Calculated properties

rutile (titanium dioxide), (001) in-plane biaxial strain of -0.5%
functional: r²SCAN+D3(BJ)
lowest optical-branch frequency at the BZ center (negative for an imaginary mode): 90.16 cm-1
orientationally averaged electronic relative permittivity ε_r,∞: 7.010
polarization-averaged long-wavelength refractive index: 2.648
birefringence (n_e − n_o): 0.207
measured: unstrained TiO2 (rutile, P42/mnm): electronic permittivity 7.33 (low temperature), refractive index 2.76 (powder, pigment), size of the birefringence 0.287 (at 589 nm)

CoNi2Al6 (I4/mmm)
functional: PW91
theoretical VBM–CBM gap: 0.0 eV

CoCuZn4Hg4 (Cmm2), -1.2% uniaxial strain along [100]
functional: GGA-PBE
length of lattice vector a: 5.940 Å
unit cell dimension b: 8.359 Å
cell parameter along the c axis: 16.62 Å
mass density: 9.551 g/cc
average nearest-neighbor distance: 2.512 Å
shortest Cu–neighbor distance in the first coordination shell: 2.447 Å

HfZrO4 (P21/c), +1.12% shear strain between [001] and [010]
functional: GGA-PBE
harmonic mean of the directional hole effective masses: 1.884 m_0

tetragonal ruthenium cobalt palladium silicide Ru2CoPdSi8 (P4mm)
functional: MACE-MPA-0 (machine-learned potential)
lowest optical-branch frequency at the BZ center (negative for an imaginary mode): 77.56 cm-1

BAlNAs (Pmc21)
functional: r²SCAN+D3(BJ)
conduction-band effective mass: 0.29 m_0

Co4GeSn (P-6m2), at 7.5 GPa
functional: GGA-PBEsol
density of electronic states g(E) within roughly 0.2 eV on either side of the Fermi level: 1.208 states/eV per atom

orthorhombic scandium lead tantalum oxide ScPb2TaO6 (Amm2)
functional: GGA-PBE
formation enthalpy: -2.4 eV per atom